Within r2SCAN+rVV10, NaSr2Ni2Zn in No. 164 is found to have a density ρ of 3.64 g cm⁻³, a cohesive energy of 2.85 eV/atom and an electronic DOS g(EF) of 0.717 per eV per atom.
Within r2SCAN, BiAlO3 in No. 87 is found to have a density ρ of 7.43 g cm⁻³, an E_hull (compound itself excluded from the hull) of 27 meV/atom and a cohesive energy of 5.17 eV/atom. Measurements on BiAlO3 (perovskite, R3c) find a density of 8.201 g/cm³ (from unit-cell volume).
Within r2SCAN, Mn9Fe11Ge12 in No. 12 is found to have a density ρ of 7.45 g cm⁻³, an E_hull (compound itself excluded from the hull) of 64 meV/atom, a cohesive energy of 4.04 eV/atom and an electronic DOS g(EF) of 0.44 per eV per atom.
Within r2SCAN, ZnAl4As4Te in No. 36 is found to have a density ρ of 4.17 g cm⁻³, an E_hull (compound itself excluded from the hull) of 32 meV/atom and a cohesive energy of 3.54 eV/atom.
Fe4CoCuAs4 in No. 82 was studied in r2SCAN, where its density ρ equals 7.21 g cm⁻³, its E_hull (compound itself excluded from the hull) equals 119 meV/atom, its cohesive energy equals 3.90 eV/atom and its electronic DOS g(EF) equals 0.30 per eV per atom.
Within r2SCAN+U+rVV10, Mn3H13P7O17 in P1 is found to have a density ρ of 2.33 g cm⁻³ and an E_hull (compound itself excluded from the hull) of 33 meV/atom.
Within r2SCAN, Al2TeO6 in No. 150 is found to have a density ρ of 5.33 g cm⁻³, an E_hull (compound itself excluded from the hull) of 66 meV/atom and a cohesive energy of 5.26 eV/atom.
Within r2SCAN, Cu2CdHfS4 in No. 111 is found to have a density ρ of 5.06 g cm⁻³, an E_hull (compound itself excluded from the hull) of 150 meV/atom and a cohesive energy of 4.20 eV/atom.
Tl2MgB4O10 in No. 14 was studied in r2SCAN, where its density ρ equals 6.84 g cm⁻³, its E_hull (compound itself excluded from the hull) equals 21 meV/atom and its cohesive energy equals 5.59 eV/atom.
Ni11Pt20Cu4Au4Zn3 in No. 65 was studied in r2SCAN, where its density ρ equals 16.50 g cm⁻³, its E_hull (compound itself excluded from the hull) equals 15 meV/atom, its cohesive energy equals 4.91 eV/atom and its electronic DOS g(EF) equals 0.60 per eV per atom.
Within r2SCAN, Sr5O4Te in No. 82 is found to have a density ρ of 4.78 g cm⁻³ and a cohesive energy of 4.89 eV/atom.
Ba3ZnO4 in No. 123 was studied in r2SCAN, where its density ρ equals 5.93 g cm⁻³, its E_hull (compound itself excluded from the hull) equals 58 meV/atom and its cohesive energy equals 4.84 eV/atom.